{"formula": "SiH₃I* decomposition to SiH₃* + I* on the Si termination of C49-TiSi₂(021) in the a < c < b cell setting", "xc": "rev-vdW-DF2", "remark": "it probably has a faster way to split; the saddle is mainly another motion than the bond's breaking; further bonds break past the saddle", "TS Si···I distance (bond cleavage) [Å]": 2.51, "abs(ν_imag) at the TS, rigid slab [1/cm]": 5, "net Bader charge of the adsorbate at the transition state [e]": -0.26, "E_ZPE(TS) − E_ZPE(IS) [eV]": -0.02}